Computed values

r2SCAN predicts that Ca2YAg2 (space group P4/mbm) has an elastic constant C11 of 68.2 GPa, an elastic constant C12 of 30.1 GPa, an elastic constant C13 of 34.8 GPa, an elastic constant C33 of 51.6 GPa, an elastic constant C44 of 25.6 GPa and an elastic constant C66 of 18.9 GPa.